First-principles data

When Ca14HgCdO16 (calcium mercury cadmium oxide) (P4/mmm, tetragonal) is calculated with the study of doping limits (r²SCAN, against HSE06's band edges), the n-type dopability limit below the conduction-band minimum (CBM) is 0.85 eV and the p-type doping limit above the VBM is -0.11 eV.
We ran the study of doping limits (r²SCAN+rVV10, against HSE06's band edges) on rhombohedral AlBiO3 and found that its n-type dopability limit below the conduction-band minimum (CBM) is 1.12 eV and its p-type doping limit above the VBM is 0.82 eV.
When ZnAg4Ge2S7 (Cc, monoclinic) is calculated with the study of doping limits (r²SCAN, against HSE06's band edges), the n-type dopability limit below the conduction-band minimum (CBM) is 0.789 eV and the p-type doping limit above the VBM is 0.33 eV.
We ran the study of doping limits (r²SCAN, against HSE06's band edges) on BaCa2O3 (barium calcium oxide) (P-3m1, trigonal) and found that its n-type dopability limit below the conduction-band minimum (CBM) is 0.19 eV and its p-type doping limit above the VBM is 0.33 eV.
When ZnScGaO4 (zinc scandium gallium oxide) (R3m, rhombohedral) is calculated with the study of doping limits (r²SCAN, against HSE06's band edges), the n-type dopability limit below the conduction-band minimum (CBM) is 0.75 eV and the p-type doping limit above the VBM is 2.09 eV.
We ran the study of doping limits (r²SCAN, against HSE06's band edges) on Cd2SnO4 (cadmium tin oxide) (R-3, rhombohedral) and found that its n-type dopability limit below the conduction-band minimum (CBM) is -0.99 eV and its p-type doping limit above the VBM is 1.80 eV.
When CaRb2P2O6 (R-3m, rhombohedral) is calculated with the study of doping limits (r²SCAN, against HSE06's band edges), the n-type dopability limit below the conduction-band minimum (CBM) is 1.81 eV.
We ran the study of doping limits (r²SCAN+rVV10, against HSE06's band edges) on K2GeSe3 (P-1, triclinic) and found that its n-type dopability limit below the conduction-band minimum (CBM) is 0.29 eV.
We ran the study of doping limits (r²SCAN, against HSE06's band edges) on SnHgCuAgSe4 (I-4, tetragonal) and found that its n-type dopability limit below the conduction-band minimum (CBM) is -0.37 eV, its p-type doping limit above the VBM is 0.30 eV and its lower of the n-type and p-type doping limits is -0.37 eV.
We ran the study of doping limits (r²SCAN+rVV10, against HSE06's band edges) on Sc2TeS2 (Immm, orthorhombic) and found that its n-type dopability limit below the conduction-band minimum (CBM) is -0.24 eV, its p-type doping limit above the VBM is 0.40 eV and its larger of the n-type and p-type doping limits is 0.40 eV.
We ran the study of doping limits (r²SCAN, against HSE06's band edges) on Mg3ZnSe4 (magnesium zinc selenide) (P-43m, cubic) and found that its n-type dopability limit below the conduction-band minimum (CBM) is -0.19 eV.
When Zn2GeTe4 (I-42m, tetragonal) is calculated with the study of doping limits (r²SCAN+rVV10, against HSE06's band edges), the n-type dopability limit below the conduction-band minimum (CBM) is 0.08 eV and the p-type doping limit above the VBM is 0.10 eV.
We ran the study of doping limits (r²SCAN, against HSE06's band edges) on BeAg2SiSe4 (I-4, tetragonal) and found that its n-type dopability limit below the conduction-band minimum (CBM) is 1.15 eV and its p-type doping limit above the VBM is 0.04 eV.
We ran the study of doping limits (r²SCAN, against HSE06's band edges) on Sr2Zn3O5 (strontium zinc oxide) (Immm, orthorhombic) and found that its n-type dopability limit below the conduction-band minimum (CBM) is -0.36 eV and its p-type doping limit above the VBM is 0.38 eV.
When Ca2PF (Pmmn, orthorhombic) is calculated with the study of doping limits (r²SCAN, against HSE06's band edges), the n-type dopability limit below the conduction-band minimum (CBM) is -0.04 eV.
When K2CeO3 (potassium cerium oxide) (C2/m, monoclinic) is calculated with the study of doping limits (r²SCAN, against HSE06's band edges), the n-type dopability limit below the conduction-band minimum (CBM) is -0.05 eV.
We ran the study of doping limits (r²SCAN, against HSE06's band edges) on PrTa3O9 (praseodymium tantalum oxide) (P21/m, monoclinic) and found that its n-type dopability limit below the conduction-band minimum (CBM) is 0.07 eV and its p-type doping limit above the VBM is 2.19 eV.
We ran the study of doping limits (r²SCAN+rVV10, against HSE06's band edges) on CdAg2GeTeSe3 (Cm, monoclinic) and found that its n-type dopability limit below the conduction-band minimum (CBM) is 0.13 eV and its p-type doping limit above the VBM is 0.05 eV.
We ran the study of doping limits (r²SCAN, against HSE06's band edges) on CdBe4Te5 (cadmium beryllium telluride) (I-4m2, tetragonal) and found that its n-type dopability limit below the conduction-band minimum (CBM) is 1.03 eV.
We ran the study of doping limits (r²SCAN+rVV10, against HSE06's band edges) on HgCd4Te5 (mercury cadmium telluride) (R3m, rhombohedral) and found that its n-type dopability limit below the conduction-band minimum (CBM) is -0.148 eV and its p-type doping limit above the VBM is -0.22 eV.
When In6MoO12 (indium molybdenum oxide) (R-3, rhombohedral) is calculated with the study of doping limits (r²SCAN, against HSE06's band edges), the n-type dopability limit below the conduction-band minimum (CBM) is 0.21 eV and the p-type doping limit above the VBM is 2.31 eV.
We ran the study of doping limits (r²SCAN+rVV10, against HSE06's band edges) on Ag2HgGeSe2S2 (C2) and found that its n-type dopability limit below the conduction-band minimum (CBM) is 0.12 eV and its p-type doping limit above the VBM is 0.36 eV.
We ran the study of doping limits (r²SCAN+rVV10, against HSE06's band edges) on MgZn2Te3 (magnesium zinc telluride) (Cc, monoclinic) and found that its n-type dopability limit below the conduction-band minimum (CBM) is 0.50 eV and its p-type doping limit above the VBM is -0.22 eV.
When NaSmGeO4 (Pnma) is calculated with the study of doping limits (r²SCAN, against HSE06's band edges), the n-type dopability limit below the conduction-band minimum (CBM) is 0.66 eV and the p-type doping limit above the VBM is 1.66 eV.
When orthorhombic MgGeN2 (Pna21, orthorhombic) is calculated with the study of doping limits (r²SCAN+rVV10, against HSE06's band edges), the n-type dopability limit below the conduction-band minimum (CBM) is 0.636 eV and the p-type doping limit above the VBM is 1.13 eV.
When N4S4O2 (P21/c, monoclinic) is calculated with the study of doping limits (r²SCAN+rVV10, against HSE06's band edges), the n-type dopability limit below the conduction-band minimum (CBM) is 0.29 eV and the p-type doping limit above the VBM is 0.94 eV.
We ran the study of doping limits (r²SCAN, against HSE06's band edges) on ZnAg2SiO4 (Pc, monoclinic) and found that its n-type dopability limit below the conduction-band minimum (CBM) is 0.14 eV and its p-type doping limit above the VBM is 0.86 eV.
When CdCN2 (R-3m, rhombohedral) is calculated with the study of doping limits (r²SCAN, against HSE06's band edges), the n-type dopability limit below the conduction-band minimum (CBM) is 1.03 eV, the p-type doping limit above the VBM is 0.53 eV and the larger of the n-type and p-type doping limits is 1.03 eV.
When Cd2HgTe2S (Cmc21, orthorhombic) is calculated with the study of doping limits (r²SCAN+rVV10, against HSE06's band edges), the n-type dopability limit below the conduction-band minimum (CBM) is -0.28 eV and the p-type doping limit above the VBM is -0.14 eV.
We ran the study of doping limits (r²SCAN, against HSE06's band edges) on ferroelectric LiNbO3 (R3c) and found that its n-type dopability limit below the conduction-band minimum (CBM) is 0.48 eV and its p-type doping limit above the VBM is 2.10 eV.
We ran the study of doping limits (r²SCAN, against HSE06's band edges) on CsSmZnTe3 (cesium samarium zinc telluride) (Cmcm, orthorhombic) and found that its n-type dopability limit below the conduction-band minimum (CBM) is 0.30 eV and its p-type doping limit above the VBM is -0.45 eV.
We ran the study of doping limits (r²SCAN, against HSE06's band edges) on In3CuP2S2 (P-4m2, tetragonal) and found that its n-type dopability limit below the conduction-band minimum (CBM) is -0.20 eV, its p-type doping limit above the VBM is 0.41 eV and its lower of the n-type and p-type doping limits is -0.20 eV.